DFT results

DFT (r2SCAN) gives Mn incorporated on the Sn sublattice in Ta3Sn in Pm-3n, cubic (1 in 8) a near-Fermi-level density of states (DOS, window half-width ≈ 0.4 eV) of 0.900 states/eV per atom. DFT (r2SCAN) predicts that Hf15B3C2N10 in Cm, monoclinic (far pair) has a near-Fermi-level density of states (DOS, window half-width ≈ 0.4 eV) of 0.209 states/eV per atom and an E_int of the pair (< 0 for attraction) of 0.028 eV. HSEsol predicts that Cd incorporated on the Zn sublattice in LaZnIn in P63mc, hexagonal (1 in 8) has a near-Fermi-level density of states (DOS, window half-width ≈ 0.4 eV) of 0.181 states/eV per atom. HSE06+D3(BJ) gives neutral S on the Mo site (site 1 of 3) in Mo3VS5Se3 in P3m1, trigonal (36-atom cell) a near-Fermi-level density of states (DOS, window half-width ≈ 0.4 eV) of 0.153 states/eV per atom, a spin polarisation of the electronic states near the Fermi level of 1.68 %, a total spin moment per cell of 3.236 μ_B and a max. atomic spin moment m_s of 1.127 μ_B. HSEsol gives Y6AsSe5 in C2/m a near-Fermi-level density of states (DOS, window half-width ≈ 0.4 eV) of 0.379 states/eV per atom. AM05 gives the neutral Hf self-interstitial in Hf2Ta2C3 in R3m, rhombohedral (28-atom cell) (remark: doubtful: the average over energy may be far from the value at the Fermi level itself, and can even change the other way) a near-Fermi-level density of states (DOS, window half-width ≈ 0.4 eV) of 0.439 states/eV per atom. DFT (r2SCAN) gives In incorporated on the Sn sublattice in La3Y2Sn3 in P63/mcm, hexagonal (1 in 12) a near-Fermi-level density of states (DOS, window half-width ≈ 0.4 eV) of 0.865 states/eV per atom. DFT (PBEsol) gives Fe2As2SbP in C2/m, monoclinic a near-Fermi-level density of states (DOS, window half-width ≈ 0.4 eV) of 0.579 states/eV per atom and a mixing enthalpy with respect to P2/m FeAsP and P2/m FeAsSb of -15.02 meV/atom. DFT (r2SCAN) gives BaAuIn3 in Fmm2, orthorhombic a near-Fermi-level density of states (DOS, window half-width ≈ 0.4 eV) of 0.407 states/eV per atom. BLYP gives InGeGaTe3 in P3m1 a near-Fermi-level density of states (DOS, window half-width ≈ 0.4 eV) of 0.387 states/eV per atom. hybrid DFT (HSE06) predicts that Si incorporated on the C sublattice in Hf4GeC2P in P-6m2, hexagonal (1 in 8) has a near-Fermi-level density of states (DOS, window half-width ≈ 0.4 eV) of 0.257 states/eV per atom. MS0 predicts that Ti2WMoC3 in P1, triclinic has a near-Fermi-level density of states (DOS, window half-width ≈ 0.4 eV) of 0.345 states/eV per atom. r2SCAN+rVV10 predicts that Co incorporated on the Ni sublattice in MgScNi4 in F-43m, cubic (1 in 16) has a near-Fermi-level density of states (DOS, window half-width ≈ 0.4 eV) of 0.747 states/eV per atom, a spin polarisation of the electronic states near the Fermi level of -21.39 %, a total spin moment per cell of 3.562 μ_B and a max. atomic spin moment m_s of 1.720 μ_B. DFT (r2SCAN) predicts that Nb2WSiGe in Pmc21, orthorhombic has a near-Fermi-level density of states (DOS, window half-width ≈ 0.4 eV) of 0.553 states/eV per atom, a Hill shear modulus of 119.1 GPa, a Hill Young's modulus E_H of 301.4 GPa, a mixing enthalpy with respect to P4/mbm Nb2WSi2 and P4/mbm Nb2WGe2 of 0.331 meV/atom, a Poisson's ratio (Voigt–Reuss–Hill average) of 0.266 and a longitudinal sound velocity v_l (polycrystalline) of 6.128 km/s. DFT (r2SCAN) gives a neutral Fe vacancy defect (next to 8 Co) in Fe3Co4 in R-3m, rhombohedral (28-atom cell) a near-Fermi-level density of states (DOS, window half-width ≈ 0.4 eV) of 0.516 states/eV per atom, a spin polarisation of the electronic states near the Fermi level of -49.23 %, a total spin moment per cell of 59.55 μ_B and a max. atomic spin moment m_s of 2.920 μ_B. mBEEF gives Ca incorporated on the Mg sublattice in MgRh2Pt in P4/mmm, tetragonal (1 in 8) a near-Fermi-level density of states (DOS, window half-width ≈ 0.4 eV) of 0.747 states/eV per atom.